Simulation summary

| crystal | space group | case | theory | unit-cell parameter a [angstrom] | length of lattice vector c [angstrom] | mean dopant–neighbour distance over the 6 closest atoms [angstrom] | relative change in volume per atom [%] |
|---|---|---|---|---|---|---|---|
| CdCN2 | R-3m | substitutional Se on the Cd site (Se_Cd), 1 in 8 | GGA-PBEsol | 3.528 | 14.51 | 2.444 | 0.964 |